DFT results

| Compound | Symmetry | System | Method | Remark | Em in the (001) plane (w/o ZPE) [eV] | Diffusion barrier in the (001) plane with r2SCAN zero-point correction [eV] |
|---|---|---|---|---|---|---|
| TaB2 | P6/mmm | Cl migration by the interstitial mechanism | RPBE on rescaled r2SCAN geometries | not checked against measurements; the real crystal is probably full of vacancies, unlike this ideal one; the small cell strains the interstitial, raising its energy; the small cell strains the saddle, raising its energy | 0.84 | 0.82 |